AlB3N4 in Amm2, at 1.5 GPa by DFT (LDA) → average electron effective mass 0.77 m₀
ordered Sn₀.₅Ge₀.₅S in Pmn2₁, no. 31 by GLLB-SC (remark: doubtful) → average electron effective mass 0.29 m₀
La2YAl3O9 in P-3m1, +1.6% uniaxial strain along [11-20] by DFT-r2SCAN → average electron effective mass 0.53 m₀
ordered Hf₀.₇₅Zr₀.₂₅S₁.₂₅Se₀.₇₅ in Pm, no. 6, uniaxial strain ∥ [100]: +4.5%, transverse dimensions constant by PBE+D3(BJ) → average electron effective mass 0.51 m₀
ordered Mg₀.₅Zn₀.₅O in R3m, no. 160, (0001) biaxial strain, ε = -1.2% by DFT-PBEsol → average electron effective mass 0.24 m₀
Ba₃ZrTi₂O₉ in P4/mmm, no. 123 by DFT-r2SCAN → average electron effective mass 0.71 m₀
AlScO₃ in C2/m, no. 12 by DFT-PBE → average electron effective mass 1.36 m₀
ordered AlSe₀.₅S₀.₅ in P6₃mc, no. 186 by PBE+D3(BJ) → average electron effective mass 0.49 m₀
ordered Sn₀.₅Ge₀.₅Se₀.₇₅Te₀.₂₅ in Pm, no. 6, +1.6% axial strain in the [010] direction by DFT (LDA) → average electron effective mass 0.17 m₀
K₂HF in P4/mmm, no. 123, (110) biaxial strain, ε = +3% by DFT-PBE → average electron effective mass 0.75 m₀
BiI₃ in P3̄1m, no. 162 by PBE+D3 → average electron effective mass 0.42 m₀
Mg₂TlAlCl₈ in Cmmm, no. 65, at 2 GPa by DFT-PBEsol → average electron effective mass 0.55 m₀
La₂YAlO₆ in P6̄m2, no. 187 by SCAN (remark: doubtful) → average electron effective mass 0.46 m₀
La₄LuSc₃O₁₂ in P1̄, no. 2, strained +3% in shear between [010] and [100] by DFT-r2SCAN → average electron effective mass 1.45 m₀
ordered Cd₀.₂₅Zn₀.₇₅O in Amm2, no. 38, in the MgZn₃O₄ lattice by DFT-PBE → average electron effective mass 0.11 m₀
beta-Zn₂V₂O₇ in C2/m, no. 12, in the Zn₂As₂O₇ lattice by DFT-PBE (remark: doubtful) → average electron effective mass 1.87 m₀